Calculated properties

Q: What does r²SCAN+rVV10 give for the band of the C-C stretch of CH3 bonded to C (mixed with the rock of CH3 bonded to C; the lower in wavenumber of 2 such; 3 modes per cell) at the reacting site after the step O-H* + Hf(OEt)4 → O-Hf(OEt)3* + EtOH on hydroxylated α-cristobalite SiO2(101) (single silanols, 4.9 OH/nm²) (simulation cell of 1.6 nm²) (remark: the product may have lower forms)?
A: The mean length of the bonds involved in the stretch is 1.515 Å, the Cartesian interatomic force constant along the bond is 19.0 eV/Å² and the contrib. of named motion to band is 40 %.

Q: What does rev-vdW-DF2 give for the band of the antisymmetric C-H stretch of CH2 bonded to two C (one mode per cell) at the reacting site after the step Si-H* + Ru(EtCp)(dmpd) → Si-Ru(EtCp)* + Hdmpd (dmpd = 2,4-dimethylpentadienyl) on Si(100)-(2×1), with one H on each dimer atom (1.2 nm² cell) (remark: the product may have lower forms)?
A: The mean length of the bonds involved in the stretch is 1.106 Å.